Computed values

Formula & Symmetry & Case & Functional & Volume per atom [A^3/atom] \\
\hline
tetragonal TiTa₄Fe₅ & P4/mmm, no. 123 & +1.2% (001) biaxial strain & PET-OMat-S (machine-learned potential) & 14 \\
orthorhombic Pb₂Zn₃S₂Se₃ & Imm2, no. 44 & - & PET-OMat-S (machine-learned potential) & 28 \\
tetragonal NdOBiS₂ & P4/nmm, no. 129 & - & rev-vdW-DF2 & 22 \\
Sc2CuInO5 & P3m1 & at 3 GPa & MS1 & 12 \\